First-principles data

We ran PET-OMat-S (machine-learned potential) on hexagonal SiGe (P63mc, #186) ((0001)-plane biaxial strain: -3%) and found that its wavenumber of the lowest-lying optical phonon at the Brillouin zone centre (negative if imaginary) is 54.04 cm-1.
When tetragonal SnTaPb2O6 (P4/mmm, #123) is calculated with DFT-LDA, the ρ_calc is 10.14 g/cm³, the mean nearest-neighbor separation is 2.166 Å, the a-axis length is 5.731 Å, the cell parameter along the c axis is 4.041 Å and the mean distance between the lead site and the 12 closest atoms is 2.863 Å.
We ran GGA-PBE on defect chalcopyrite Al2CdTe4 (+2% [100] uniaxial strain) and found that its cell parameter along the c axis is 11.84 Å, its ρ_calc is 4.729 g/cm³, its mean nearest-neighbor separation is 2.693 Å, its minimum first-shell coordination distance d_min of Cd is 2.883 Å, its longest Cd–X distance (X = first-shell neighbor) is 2.883 Å and its avg. transverse strain ε_T is -0.574 %. In experiments on unstrained Al2CdTe4 (defect chalcopyrite, I-4), a = 6.011, c = 12.21 Å (298 K, structure assignment uncertain) and the density is 5.1 g/cm³ (structure assignment uncertain).
When trigonal Ga4TeSeS2 (P3m1, #156) (under biaxial strain of +1.5% in the (0001) plane, other dimensions fixed) is calculated with HSE06@PBE, the calculated smallest direct gap is 0.929 eV.